Compound; Space group; Case; Method; Result
ordered Mg0.5Zn0.5F2; Cmmm; (100) face, 12.9 Å thick film; DFT (LDA); computed E_g^dir 4.633 eV
ordered WS0.25Se1.75; P3m1; -; HSE06@PBE; "computed widest DOS gap near the Fermi level E_F 1.175 eV; computed ε(lowest unoccupied) − ε(highest occupied) 1.175 eV"
L11 NiCu; R-3m; (11-20) surface, 7.4 Å film; DFT-PBEsol; "average nearest-neighbour interatomic distance 2.396 Å; extent of the slab's atomic coordinates along the surface normal 6.140 Å; min. internuclear distance 2.340 Å"
SrCaPCl; P4/mmm; (110) face, 12.1 Å thick film; PBEsol+D3(BJ); electron affinity (EA) 2.70 eV